First-principles data

C<sub>2</sub>SiZr in P6<sub>3</sub>mc, -1.5% uniaxial strain parallel to [0001] / r²SCAN / effective mass of electrons 0.52 mₑ
GaS, 2D sheet / PBEsol / effective mass of electrons 0.21 mₑ
rutile O<sub>2</sub>Ti, (001) in-plane biaxial strain of +3%, no out-of-plane cell relaxation / PBE (remark: doubtful) / effective mass of electrons 0.88 mₑ [experiment: unstrained O2Ti (anatase, I41/amd): electron mass = 1 m_e (approximate)]
CdPbSe<sub>2</sub> in R3m / rev-vdW-DF2 (remark: doubtful) / effective mass of electrons 0.26 mₑ
Mo4S6SeTe in Pm, +2.25% shear strain between [010] and [001] / PBE+D3(BJ) / effective mass of electrons 0.73 mₑ
BaPbTi2O6 in Pmm2, +1.6% biaxial strain in the (010) plane / PBEsol (remark: doubtful) / effective mass of electrons 0.71 mₑ
CsCl-type TlBr in Pm-3m / MS2 / effective mass of electrons 0.20 mₑ [experiment: electron mass = 0.52 m_e (polaron mass, cyclotron resonance)]
O<sub>6</sub>TeW in P4mm / r²SCAN / effective mass of electrons 0.28 mₑ
C<sub>2</sub>SiSn in P3m1, +1.2% biaxial strain parallel to (0001) / RPBE / effective mass of electrons 0.39 mₑ
Al<sub>2</sub>GaInN<sub>4</sub> in P-6m2, under 6 GPa / PBE+D3(BJ)-ATM / effective mass of electrons 0.19 mₑ
Bi<sub>2</sub>O<sub>8</sub>SbTa in Cm, -0.75% biaxial strain parallel to (010) / PBE / effective mass of electrons 0.99 mₑ
CuAu-ordered GaAlAs2 in P-4m2, -1.5% uniaxial strain along [100] / r2SCAN+D4 / effective mass of electrons 0.16 mₑ
Ge<sub>5</sub>N<sub>8</sub>Si in Pm, +1% biaxial strain parallel to (001) / vdW-DF2 / effective mass of electrons 0.29 mₑ
CrO<sub>3</sub>Y in Pnma, +2% biaxial strain parallel to (100) / revTPSS (remark: not the ground state; doubtful: the k-points may have missed a band edge, or a crossing of bands) / effective mass of electrons 2.05 mₑ
Al<sub>2</sub>O<sub>5</sub>Zr in Cmcm, +2.25% shear, axes [100] and [001] / PBEsol (remark: doubtful) / effective mass of electrons 1.52 mₑ
Sn3SiO8 in C2 / PBE / effective mass of electrons 0.29 mₑ
hexagonal diamond Si, +2.4% strain along [0001], no Poisson relaxation / rSCAN / effective mass of electrons 0.27 mₑ [experiment: unstrained Si (phase not stated): electron mass = 0.19 m_e (smallest effective mass)]
Br<sub>5</sub>Na<sub>2</sub>Rb<sub>3</sub> in I4/mmm, +4.5% biaxial strain parallel to (001) / r2SCAN+D3(BJ) / effective mass of electrons 0.40 mₑ
YScAl2N4 in Pmm2, -2.25% biaxial strain in the (100) plane / PBE / effective mass of electrons 0.35 mₑ
wurtzite BN / GFN1-xTB (tight binding) (remark: doubtful) / effective mass of electrons 1.34 mₑ
Ge3Si3N8 in R3 / PBE / effective mass of electrons 0.34 mₑ
Mg4SSe2Te in P3m1 / PBEsol / effective mass of electrons 0.21 mₑ
rock salt INa, -3% uniaxial strain parallel to [111] / PBE / effective mass of electrons 0.26 mₑ
CdIn<sub>4</sub>O<sub>8</sub>Zn in F-43m, +1.5% uniaxial strain parallel to [001] / r²SCAN / effective mass of electrons 0.20 mₑ